Simulation summary

1. rhombohedral Cd$_5$S$_3$SeTe (space group R3m, #160): r²SCAN theoretical band gap E$_g$ 0.0 eV
2. triclinic Ag$_2$SrGeS$_2$Se$_2$ (space group P1, #1), -2% biaxial strain in the (010) plane: evGW@r2SCAN theoretical band gap E$_g$ 1.4 eV
3. trigonal GePt$_2$S$_4$Se$_2$ (space group P3m1, #156): LDA (VWN) theoretical band gap E$_g$ 0.0 eV
4. SnSiO4 (space group Cmmm): GW (G₀W₀@r2SCAN) theoretical band gap E$_g$ 4.9 eV